{"formula": "wet-etch step in which aqueous HF breaks the In-O bond of In(OH)2(H2O)-OSn(OH)3 (cluster model of an IGZO- or ITO-type oxide of In, Ga, Zn or Sn)", "case": "3 extra explicit H2O, [etchant] = 1 M, incoming ligand coordinates to the metal first", "xc": "ωB97M-V/SMD//B3LYP-D4", "remark": "this method missed its lab check; includes the metal's uptake of water; the metal may hold too few waters; forms with a further bridge, which can be much lower, were left out", "Gibbs free energy of the reactant complex relative to the separated reactants at 25 °C [kJ mol⁻¹]": -98.0, "ΔG_TS1 vs. isolated reactants (In–F bond making plus 2 H transfers, T = 25 °C) [kJ mol⁻¹]": -74.0, "Gibbs free energy of the intermediate (bond intact, new non-water ligand on the metal) relative to the separated reactants at 25 °C [kJ mol⁻¹]": -124.8, "ΔG‡(TS2) with respect to the separated reactants for In–O bond scission at 25 °C [kJ mol⁻¹]": -77.6}
{"formula": "Ga-doped polar orthorhombic ZrO2 (Pca2₁) with Ga on 6.25% of cation sites and charge-compensating vacancies on 1.56% of O sites", "case": "(001) film, ε_xx = ε_yy = +3%, single SQS cell (Zr30Ga2O63), lowest unconstrained switching pathway found, 32 f.u. switched", "xc": "PBEsol", "remark": "not checked against measurements; the polar phase is strongly distorted", "energy barrier to polarisation reversal, ΔE_b [meV per formula unit]": 45.4}
{"formula": "SiHCl3 on θ-TaN(0001) carrying a complete NH overlayer in the lattice sites of the next N layer", "case": "not dissociated, surface concentration 1.12E14 cm-2", "xc": "r²SCAN+rVV10", "remark": "an idealized termination", "deformation energy of the substrate [eV]": 0.00, "adsorbate deformation energy [eV]": 0.00, "interaction energy between the deformed adsorbate and the deformed surface [eV]": -0.40, "nonlocal correlation contribution to the adsorption energy (dispersion) [eV]": -0.33, "change in vibrational zero-point energy (ZPE) due to adsorption [eV]": 0.01, "highest harmonic wavenumber of the adsorbate [cm-1]": 2299}
{"formula": "*BH3 → *BH2 + *H on Mo(321) predosed with iodine to 6.3 atoms nm⁻²", "case": "cell cross-section 1.11 nm^2", "xc": "optB88-vdW//rev-vdW-DF2", "remark": "the same calculation in rev-vdW-DF2 missed its lab check on clean surfaces' barriers; any barrier to entering the layer is left out", "transition-state energy relative to the gas-phase reactant [eV]": -1.71}